Computed values

| Formula | System | Method | Remark | Result |
|---|---|---|---|---|
| reaction Ti(cyclo[CCHCHCHCH])* → Ti* + cyclo[CCHCHCHCH]* on Si-terminated C49-TiSi2(021) (axes a < c < b) | - | optB88-vdW//rev-vdW-DF2 | the same calculation in rev-vdW-DF2 missed its lab check | Ea from the adsorbed reactant 2.24 eV |
| the reaction Rh(PF3)* → Rh* + PF3* on Rh(111) | - | optB88-vdW//rev-vdW-DF2 | the same calculation in rev-vdW-DF2 missed its lab check | Ea from the adsorbed reactant 0.15 eV |
| SiCl2I2* dissociation to SiClI2* + Cl* over the hexagonal MoSi2(10-11) surface with Si termination | - | optB88-vdW//rev-vdW-DF2 | the same calculation in rev-vdW-DF2 missed its lab check; an earlier saddle may be higher | Ea from the adsorbed reactant 0.50 eV; transition-state energy relative to the gas-phase reactant -0.26 eV |
| CCCHCHCC* → CCHCHCC* + C* on Al/Ni-terminated NiAl(110) | - | optB88-vdW//rev-vdW-DF2 | the same calculation in rev-vdW-DF2 missed its lab check | Ea from the adsorbed reactant 1.79 eV |
| carbon-depositing step CCHCHCHC* → CHCHCHC* + C* on the (10-11) face of ruthenium | - | r²SCAN+rVV10//rev-vdW-DF2 | the same calculation in rev-vdW-DF2 missed its lab check | Ea from the adsorbed reactant 1.42 eV |
| metal–ligand bond cleavage on Ir(111) (Ir(cyclo[C(CHCH3)CHCHCHCH])(chd)* → Ir(chd)* + cyclo[C(CHCH3)CHCHCHCH]*) | chd: 1,3-cyclohexadiene | r²SCAN+rVV10//rev-vdW-DF2 | the same calculation in rev-vdW-DF2 missed its lab check | Ea from the adsorbed reactant 0.59 eV |
| Al(CH3)3Cl* → Al(CH3)2Cl* + CH3* on Cu(111) | - | optB88-vdW//rev-vdW-DF2 | the same calculation in rev-vdW-DF2 missed its lab check | Ea from the adsorbed reactant 0.34 eV |
| reaction MoCp(CO)2(NO)* → Mo(cyclo[CCHCHCHCH])(CO)2(NO)* + H* on Mo(110) precovered with 4.6 H per nm² | 1.75 nm² cell | r²SCAN+rVV10//rev-vdW-DF2 | the same calculation in rev-vdW-DF2 missed its lab check on clean surfaces' barriers; the barrier may be too high, as the path starts above the reactants' lowest state | Ea from the adsorbed reactant 1.59 eV; transition-state energy relative to the gas-phase reactant -5.15 eV; coverage-induced shift of the transition-state energy from its clean-surface value, both relative to the gas phase -0.44 eV |